With r2SCAN+U+rVV10, we obtain for MoSiO5 (P4/n) a formation energy of -2.30 eV per atom.